Computed values

formula & space group & system & functional & remark & result \\
\hline
SiOCH model surface of methylated a-SiO2 (2.8 Si-CH3/nm², 1.4 OH/nm²) & - & B2H6 adsorbed, 1.45 nm² cell, gas at 10 Pa & transition-state theory on HSE06-D3(BJ)//r2SCAN+rVV10 & not checked against measurements; one patch of a glass that a learned potential made; the slab may have a lower form & lg θeq for molecular adsorption at 250 °C, with no reactions considered -6.7 \\
gaseous YMeCl2 & - & name: dichloro(methyl)yttrium & r2SCAN-D4//ωB97X-D3(BJ) & not checked against measurements & first vertical ionization energy 9.20 eV; adiabatic ionization energy 8.35 eV; vertical electron affinity (VEA) 1.20 eV; EA_adiab 1.30 eV; vertical detachment energy (VDE) of the anion 1.40 eV \\
HF-induced Si–Si bond scission in the silicon model cluster Si(SiH3)F2–SiH3 in the aqueous phase & - & 6 further explicit waters, etchant at 1 mol/L, associative path & ωB97M-V/C-PCM//B3LYP-D4 & this method missed its lab check & ΔGRC relative to isolated reactants (T = 25 °C) 40.7 kJ mol⁻¹; Gibbs free energy of the first transition state (Si-F bond formation) relative to the separated reactants at 25 °C 42.7 kJ mol⁻¹; Gibbs free energy of the first intermediate (adduct) relative to the separated reactants at 25 °C 18.7 kJ mol⁻¹; free energy of the second transition state (Si–Si bond breaking) with respect to the isolated reactants at 25 °C 88.0 kJ mol⁻¹; ΔG(separated reactants → Int2) at 25 °C, with the bond cleaved and a new substituent on the central atom 81.8 kJ mol⁻¹; G_rel of the product complex (25 °C, reference: infinitely separated reactants) -100.6 kJ mol⁻¹ \\
O interstitial in amorphous Ga-Zn-O (Ga:Zn = 1:1) & - & at a site where it rests at charge 0 as a peroxide ion, with O bonded to Ga at 1.88 Å, Zn at 1.99 Å, and O bonded to Zn at 1.98 Å, Zn at 1.98 Å, Fermi level at the conduction band minimum, against ½O2 & HISS & a learned potential made the glass; not checked against measurements, and a related check on crystals missed; one site in one model & formation energy in charge state 0 0.86 eV; formation energy in charge state -2 -1.84 eV \\
O vacancy with 2 added F atoms near the amorphous HfO2/amorphous InGaZnO4 interface & - & 0.8 Å into the amorphous InGaZnO4 from interface 1 & HISS & one site in one model; shallow levels aren't counted; includes a wider rearrangement of the stack & equilibrium charge state over the entire bandgap of amorphous InGaZnO4 0.00 e \\
gaseous Si(NsBu2)⁻ & - & anion of: (di-sec-butylamido)silicon & ωB97M-V//ωB97X-D3(BJ) & a ground state's spin is unsure & spin multiplicity of the ground state 3 \\
4H-SiC & P63mc & Nb on C's site, 4H polytype, quasi-cubic (k) C site, charge +1, Nb relaxed off the site, no free-carrier scattering, 1e20 defects/cm³, averaged over directions & r2SCAN + T-matrix and Boltzmann transport & this method missed its lab check on dopants that give free carriers & κL (300 K, defect mass perturbation only) 175 W m⁻¹ K⁻¹ \\
amorphous In-Ga-Zn-O (In:Ga:Zn = 3:1:1) & - & Zn atom (bonded to 4 O; 2.78 Å from the defect) (the lower in coupling of 2 such) at an O vacancy holding two H (charge 0; as two H on metals; the missing O was bonded to 1 In and 3 Zn; nearest metals Zn at 1.9 Å, Zn at 2.1 Å, In at 2.1 Å, Zn at 2.8 Å and Zn at 3.3 Å) & LAK on r2SCAN geometries & such values missed their lab check; a learned potential made the glass & QCC C_Q for Zn-67 -15.7 MHz \\